Crystal & Space group & System & Method & Result & measured \\
\hline
cadmoselite (cadmium(II) selenide) & - & - & PET-OMAD-S (machine-learned potential) & Voigt–Reuss–Hill shear modulus 14.21 GPa; VRH Young's modulus 39.02 GPa; second-order elastic constant C$_{11}$ 70.71 GPa; second-order elastic constant C$_{12}$ 44.69 GPa; second-order elastic constant C$_{13}$ 37.23 GPa; second-order elastic constant C$_{33}$ 82.00 GPa & shear modulus 15.3 GPa, Young's modulus 42 GPa, C11 74.9 GPa (single crystal, 298 K), C12 45.16 GPa (hexagonal, single crystal, 298 K), C13 39.3 GPa (hexagonal, point group 6mm, single crystal), C33 84.3 GPa (hexagonal, single crystal, 298 K) \\
Cs$_{2}$SnBr$_{2}$Cl$_{4}$ & I4/mmm, no. 139 & - & HSEsol & theoretical band gap E$_{g}$ 3.22 eV & - \\
Ga2AlBN4 & P-42m & +2.25% biaxial strain in the (001) plane, other dimensions held & r2SCANh & theoretical band gap E$_{g}$ 3.84 eV & - \\
hexagonal ReB2 & P63/mmc & - & r²SCAN & ρλ product along [001] 6.338 10⁻¹⁶ Ω m² & - \\